Calculations on La$_2$NP (P4/nmm) with PBEsol yield a DOS near E$_F$ (about ±0.2 eV) of 0.164 states/eV per atom.
Calculations on ordered Hf$_{0.25}$Zr$_{0.75}$Se$_2$ (P$\bar{4}$m2) with PBEsol (remark: doubtful: the gap is so narrow that the bands may be inverted) yield a CBM effective mass of 0.47 m₀.
With PBEsol, we obtain for ScTaO4 (I41/a) (at 20 GPa) a CBM effective mass of 1.75 m₀.
With PBEsol, we obtain for PtZn3 (I4/mmm) a bulk modulus of 154 GPa.
With HSE06, we obtain for Ti3VC2P2 (P-3m1) (+3.6% uniaxial strain along [0001]) a calculated band-gap energy of 0.00 eV.
Calculations on ordered Mg$_{0.5}$Zn$_{0.5}$S$_{0.875}$Se$_{0.125}$ (P3m1) (biaxially strained by +3% in the (10$\bar{1}$0) plane, cell otherwise fixed) with r2SCAN yield a ΔE vs. the undeformed cell of 16.99 meV/atom and an average of the two in-plane principal stresses (tension taken as positive) of 4.110 GPa.
Calculations on NaZnCdInS$_4$ (P1) (ordering with P1 symmetry, 60% of pairs unlike) with MACE-MPA-0 (machine-learned potential) (remark: doubtful: this method may have relaxed the cell to another structure than the given one) yield a mean atomic volume of 25.8 Å^3/atom.
Calculations on MoRu$_2$Zn (Fm$\bar{3}$m) with vdW-DF3-opt1 yield a mean atomic volume of 13.9 Å^3/atom.